First-principles data

HgCdCs2F6 (Fm-3m); LDA (remark: doubtful: it includes the strain energy of another functional's geometry); energy of mixing from CsHgF3 and CsCdF3 in the Pm-3m structure: 1.413 meV/atom